Computed values

Compound  Space group  Theory  Total magnetic moment per atom [μB per atom]
ThAu2Bi intermetallic  Fm-3m  DFT (PBE)  0.00